Simulation summary

Calculations on ScGa(BO3)2 (No. 148) with r2SCAN, of the electrons alone, at long wavelengths yield a double refraction of 0.083 and a n of 1.889.

Calculations on Ca(BrO3)2·H2O (No. 14) with r2SCAN0, of the electrons alone, at long wavelengths yield a double refraction of 0.058 and a n of 1.621.

Calculations on Li2SnSe3 (No. 9) with r2SCANh, of the electrons alone, at long wavelengths yield a double refraction of 0.115 and a n of 2.213.

With PBEsol+U, on the structure from r2SCAN+U, of the electrons alone, at long wavelengths, we obtain for Bi2NiMnO6 (No. 15) a double refraction of 0.113 and a n of 2.941.

Calculations on Mn3Nb6O11 (P-3m1) with HSE06, on the structure from r2SCAN+U, of the electrons alone, at long wavelengths yield a double refraction of 0.257 and a n of 2.615.

Calculations on CoTa2O6 (P42/mnm) with HSE06, on the structure from r2SCAN+U, of the electrons alone, at long wavelengths yield a double refraction of 0.080 and a n of 2.193.

Calculations on AgCu2PS4 (No. 31) with r2SCAN, of the electrons alone, at long wavelengths yield a double refraction of 0.073 and a n of 2.794.

With r2SCAN, of the electrons alone, at long wavelengths, we obtain for orthorhombic SiAs2 a double refraction of 0.459 and a n of 3.202.

With r2SCANh, of the electrons alone, at long wavelengths, we obtain for chalcopyrite AgGaSe2 a double refraction of 0.032 and a n of 2.646. Experimentally, it has a size of the birefringence of 0.033 (single crystal, negative (ne < no)) and a refractive index of 2.57 (chalcopyrite).

Calculations on Bi3AlO6 (No. 36) with r2SCANh, of the electrons alone, at long wavelengths yield a double refraction of 0.077 and a n of 2.239.

With HSE06, on the structure from r2SCAN+U, of the electrons alone, at long wavelengths, we obtain for ilmenite-type NiTiO3 a double refraction of 0.151 and a n of 2.269.

Calculations on Na2CoGeO4 (No. 31) with HSE06, on the structure from r2SCAN+U, of the electrons alone, at long wavelengths yield a double refraction of 0.108 and a n of 1.676.